DFT results

At the TASK level, a Si dangling bond back-bonded to three O atoms near the SiO2/Si(001) interface (distance from interface 1 into the amorphous SiO2: 3.1 Å) (remark: one site in one model; shallow levels aren't counted) shows a stable charge across the gap of Si of 0.00 e.